Calculated properties

We ran HSE06 with spin-orbit coupling on BeSe in No. 194 and found that its signed inversion gap at the HSE06 level (positive if normal, negative if inverted) is 3.27 eV, its Eg (HSE06+SOC) is 1.03 eV and its topological energy gap from the HSE06 hybrid functional is 0.00 eV.
When beta-PbO2 in No. 136 is calculated with HSE06 with spin-orbit coupling, the signed inversion gap at the HSE06 level (positive if normal, negative if inverted) is 0.17 eV, the Eg (HSE06+SOC) is 0.03 eV and the topological energy gap from the HSE06 hybrid functional is 0.00 eV.
When BaSn2Bi2 in No. 166 is calculated with HSE06 with spin-orbit coupling, the signed inversion gap at the HSE06 level (positive if normal, negative if inverted) is -0.42 eV.